First-principles data

Calculations on an ordered monolayer of the phosphonic acid C6H7O3P (R-PO(OH)2 → RPO3* + H2, R = phenyl) on bare (111)-oriented copper surface (coverage 5.21 molecules nm⁻², 2 per surface cell) with BEEF-vdW on rev-vdW-DF2 geometries (remark: not checked against measurements) yield a substrate workfunction (WF) before SAM deposition of 4.99 eV.